Calculated properties

## Cu2ZnSiS4(010) (Pmn2_1)/Ge(111) (Fd-3m) heterostructure
r2SCAN+rVV10 with HSE06 band edges results
valence band discontinuity ΔE_v (positive if higher in Cu2ZnSiS4): -1.24 eV
conduction band discontinuity ΔE_c (positive if higher in Cu2ZnSiS4): 0.792 eV

## NdN(100) (Fm-3m)/Cu2ZnSnS4(001) (I-4) heterostructure, fit 2
r2SCAN+rVV10 with HSE06 band edges results
remark: 4f levels left out
valence band discontinuity ΔE_v (positive if higher in NdN): -0.173 eV
conduction band discontinuity ΔE_c (positive if higher in NdN): -1.01 eV

## Zn2SnO4(001) (Imma) [spinel (100)] grown on Cu2ZnGeTe4(001) (I-4)
r2SCAN+rVV10 results
ideal work of separation (W_sep): 1.15 J/m2
shortest interfacial contact distance: 1.78 Å
interfacial dipole: -1.04 eV

## cubic Ti3Si (Pm-3m)
r²SCAN results
formation energy per atom: -0.44 eV atom⁻¹

## Cmc21 HfGeTe4(010) on Cmce Bi2TeO6(010)
r2SCAN+rVV10 results
ideal work of separation (W_sep): 0.195 J/m2
shortest interfacial contact distance: 2.11 Å
interfacial dipole: -0.535 eV

## Re3Zr gate electrode on a-ZrO2
r²SCAN results
remark: a learned potential made the glass
Φ_m of the separated electrode: 3.57 eV
unrelaxed W_sep: 3.44 J/m2

## Fm-3m Cu(100) on Pbcn CaNb2O6(010)
r2SCAN+rVV10 results
shortest interfacial contact distance: 1.94 Å
interfacial dipole: 0.0468 eV

## trigonal Sc4In2O9 (P-3c1)
r²SCAN results
density ρ: 5.09 g/cc
E_coh per atom: 6.25 eV atom⁻¹

## SrZrO3(010) (Pnma)/Sr3Sn2O7(100) (Cmcm) heterostructure
r2SCAN+rVV10 with HSE06 band edges results
valence band discontinuity ΔE_v (positive if higher in SrZrO3): 0.0198 eV
conduction band discontinuity ΔE_c (positive if higher in SrZrO3): 1.19 eV

## monoclinic Ba2GeTe2Se2 (P2_1/m)
r2SCAN+rVV10 results
shear modulus G: 15 GPa
Young modulus: 38 GPa

## MgF2(100) (P4_2/mnm)/Ga2O3(100) (C2/m) heterostructure
r2SCAN+rVV10 with HSE06 band edges results
valence band discontinuity ΔE_v (positive if higher in MgF2): -2.49 eV
conduction band discontinuity ΔE_c (positive if higher in MgF2): 2.98 eV

## Fe3Si(111) (Fm-3m) grown on Pa(101) (I4/mmm)
r2SCAN+rVV10 results
ideal work of separation (W_sep): 4.21 J/m2
shortest interfacial contact distance: 2.21 Å
contact potential difference Φ(Fe3Si) − Φ(Pa): 0.279 eV

## LiYF4(101) with a Hf(0001) overlayer
r2SCAN+rVV10 results
remark: this method failed a lab check: a work of adhesion's change between two substrates
separation work: 0.820 J/m2
interfacial work of adhesion (bounded above by 2γ of the metal): 0.820 J/m2
angle of contact: 128 °

## Be on amorphous SiO2
r²SCAN results
remark: a learned potential made the glass
effective work function: 3.78 eV
Φ_m of the separated electrode: 4.36 eV
unrelaxed W_sep: 1.83 J/m2

## CaZrO3(100) (Pnma)/Si(110) (Fd-3m) heterostructure, fit 2
r2SCAN+rVV10 with HSE06 band edges results
valence band discontinuity ΔE_v (positive if higher in CaZrO3): -3.36 eV
conduction band discontinuity ΔE_c (positive if higher in CaZrO3): 1.15 eV

## ZnTe/Al0.4375Ga0.5625As0.3125Sb0.6875 heterostructure, coherently strained to (110)-oriented Hg0.25Mg0.75Se
HSE06 + SOC results
remark: this method failed a lab check: barrier for electrons
conduction band discontinuity ΔE_c (positive if higher in Al0.4375Ga0.5625As0.3125Sb0.6875): -0.447 eV

## 1L-SnO/1L-PtSe2
r2SCAN+rVV10 with HSE06 band edges results
remark: this method failed a lab check: barrier for holes
valence band discontinuity ΔE_v (positive if higher in PtSe2): 0.448 eV

## Pd(001) on GeO2(110) (rutile structure)
r2SCAN+rVV10 results
remark: this method failed a lab check: a work of adhesion's change between two substrates
separation work: 1.42 J/m2
interfacial work of adhesion (bounded above by 2γ of the metal): 1.42 J/m2
angle of contact: 109 °

## 1L-ZrS2/1L-GaSe
r2SCAN+rVV10 results
interlayer binding energy per unit area: 13.0 meV/Å²
van der Waals gap: 3.45 Å
interfacial dipole: 0.101 eV

## TiN contact to InAs(110)
r2SCAN with HSE06 band edges results
remark: this method failed a lab check: a barrier's change between two contacts on one III–V crystal; this method failed a lab check: a barrier's change between two nitrides or other such compounds on Si or Ge
electron barrier height: -0.395 eV
hole barrier height: 0.645 eV

## Sn(101) (I4_1/amd) grown on SmRh(110) (Pm-3m), fit 2
r2SCAN+rVV10 results
ideal work of separation (W_sep): 2.11 J/m2
shortest interfacial contact distance: 2.65 Å
contact potential difference Φ(Sn) − Φ(SmRh): 0.558 eV

## ZnS(110) (F-43m) with a ScS(100) (Fm-3m) overlayer
r2SCAN+rVV10 with HSE06 band edges results
remark: this method failed a lab check: a barrier's change between two metals on one substrate
electron barrier height: 0.865 eV
hole barrier height: 2.54 eV

## Ag2BaGeS4(001) (I-42m)/SrO2(001) (I4/mmm) heterostructure
r2SCAN+rVV10 with HSE06 band edges results
valence band discontinuity ΔE_v (positive if higher in Ag2BaGeS4): 1.47 eV
conduction band discontinuity ΔE_c (positive if higher in Ag2BaGeS4): -1.61 eV

## Au(111) (Fm-3m) grown on BaTe(100) (Fm-3m)
r2SCAN+rVV10 results
shortest interfacial contact distance: 2.83 Å
interfacial dipole: 1.93 eV

## Fm-3m Cu(100) on P4/nmm ZrSiS(001)
r2SCAN+rVV10 results
ideal work of separation (W_sep): 1.48 J/m2
shortest interfacial contact distance: 2.35 Å
contact potential difference Φ(Cu) − Φ(ZrSiS): -0.140 eV

## BaTiO3(100) (P4mm) grown on Sr2TiO4(001) (I4/mmm)
r2SCAN+rVV10 results
shortest interfacial contact distance: 1.99 Å

## Sr2ZnN2(001) (I4/mmm) grown on Ge(110) (Fd-3m), fit 2
r2SCAN+rVV10 results
ideal work of separation (W_sep): 0.680 J/m2
shortest interfacial contact distance: 3.14 Å
interfacial dipole: -2.76 eV

## MgSiN2(010) (Pna2_1) grown on FeAs2(010) (Pnnm)
r2SCAN+rVV10 results
ideal work of separation (W_sep): 1.39 J/m2
shortest interfacial contact distance: 1.86 Å
interfacial dipole: -1.08 eV

## 1L-HfSe2/1L-MoSTe
HSE06 with r2SCAN's spin-orbit shift results
remark: unreliable, as it has next to no gap
calculated E_g(MoSTe): 1.49 eV
calculated E_g(HfSe2): 1.13 eV

## Fddd Sc2S3(111) on Fm-3m LiH(100)
r2SCAN+rVV10 results
ideal work of separation (W_sep): 0.334 J/m2
shortest interfacial contact distance: 2.04 Å
interfacial dipole: 0.832 eV

## Pt(100) (Fm-3m) grown on NiSi3P4(100) (I-42m)
r2SCAN+rVV10 results
remark: this method failed a lab check: work of separation
ideal work of separation (W_sep): 4.25 J/m2

## TiAl(110) (P4/mmm) grown on CdS(110) (F-43m)
r2SCAN+rVV10 results
remark: this method failed a lab check: work of separation
ideal work of separation (W_sep): 1.46 J/m2